[r2SCAN+rVV10 with HSE06 band edges] orthorhombic InGaN2(010) [wurtzite (10-10)]/trigonal GeO2(10-10) stack: band offset VBM(film) − VBM(substrate) = 2.28 eV, band offset CBM(film) − CBM(substrate) = -1.55 eV